Calculated properties

At the GGA-PBEsol level, Cd_Cu in Cu2AuPd5 in I4/mmm (x_Cd = 25%) shows a N(E) within ~0.4 eV of EF of 0.836 states/eV per atom.
At the DFT-LDA level, Rh3Ga4 in R-3m shows a N(E) within ~0.4 eV of EF of 0.451 states/eV per atom.
At the GGA-PBEsol level, neutral Ni_Fe (next to 4 Ni, 4 Pd and 4 Pt) in Ni3PdPt2Fe2 in P4mm (supercell size: 32 atoms) shows a N(E) within ~0.4 eV of EF of 0.989 states/eV per atom, a DOS spin polarization near EF of -47.08 %, a cell spin magnetic moment of 33.46 μB and a maximum local spin moment of 3.138 μB.
According to HSE, the (0 0 1) surface of Mn4NbP2 in P42/mnm (3.6 Å thin film) has a N(E) within ~0.4 eV of EF of 0.679 states/eV per atom.
According to GGA-PBEsol, neutral La_Rh in Al5RhLa in P4/mmm (supercell size: 28 atoms) (remark: doubtful: a label or description may not fit the structure that was computed) has a N(E) within ~0.4 eV of EF of 0.469 states/eV per atom.
At the r²SCAN level, La4Si2Sb in I-42d shows a N(E) within ~0.4 eV of EF of 0.697 states/eV per atom.
According to r²SCAN, NiCu2Al in I4/mmm has a N(E) within ~0.4 eV of EF of 0.419 states/eV per atom.
According to HSE, Te substituting for S (site 3 of 3) in Cu3SbS4 in Pmn21 (1 in 16) has a N(E) within ~0.4 eV of EF of 0.009 states/eV per atom.
According to HSE, Cl substituting for Br (site 2 of 2) in Rb2TaF2Br4 in C2/m (1 in 16) has a N(E) within ~0.4 eV of EF of 0.289 states/eV per atom.
According to SCAN, Al5InN5As in P3m1 has a N(E) within ~0.4 eV of EF of 0.093 states/eV per atom.
According to HSE, B2 WMo in Pm-3m has a N(E) within ~0.4 eV of EF of 0.380 states/eV per atom.
At the WC level, P_C in MoTaCN in P-3m1 (substitution level 1/8) shows a N(E) within ~0.4 eV of EF of 0.337 states/eV per atom.